First-principles data

1. reaction RuO(cymene)* → RuO* + cymene* on Ru(0001), cymene: p-cymene: r2SCAN+rVV10//rev-vdW-DF2 (remark: this method puts whole depositions too far uphill) reaction energy relative to isolated adsorbed species, without coadsorbate interactions -0.34 eV